amorphous SrTiO3, reaction Sr-O + H2O → Sr-OH + H-O of one molecule with one Sr-O bond, at one 2.65 Å bond picked as typical, with the attacked Sr bonded to 7 O, and the leaving O to 1 Ti and 3 Sr at angles of 101°, 116° and 125° to the bond, at the transition state
functional: r2SCAN+rVV10
remark: a learned potential made the glass; other bonds change too; a higher saddle may lie on the way
internuclear distance r between the attacked strontium and the leaving oxygen: 4.24 Å
interatomic distance from the attacked Sr center to the O of the reacting molecule: 2.45 Å
distance of the transferred hydrogen atom from the molecule's oxygen atom: 1.22 Å
distance between the leaving-group oxygen and the transferring hydrogen: 1.17 Å